DFT results

- Sb in place of Si at the coincidence phase boundary where Si-terminated NiSi2(111) meets Si-terminated 3C-SiC(111), lowest-energy site, one solute atom per 1.13 nm², 9:13 surface unit cell match, twist angle 13.9°, SiC strain 2.9% and 2.9%: DFT-r2SCAN (remark: an idealized interface, with no sites tried inside the SiC) smallest Sb-Ni spacing around the Sb solute 2.43 Å, smallest Sb-Si spacing around the Sb solute 2.47 Å, smallest Sb-C spacing around the Sb solute 3.27 Å, QTAIM charge of the Sb solute -0.06 e, Hirshfeld-projected local moment on the Sb impurity atom 0.00 μ_B, Voronoi volume of the Sb solute 17.8 Å^3